First-principles data

At the r2SCAN+rVV10 level, a HfO₂(010) [Pbca]/WSi₂(001) [I4/mmm] junction (remark: this method missed its lab check) shows a static relative permittivity of the film normal to the interface of 22.6.